Computed values

Sr4In2Zn6Sn3Ge5 (Fmm2), +1.5% biaxial strain in the (001) plane
functional: PBEsol
volume per atom: 23.0 Å³/atom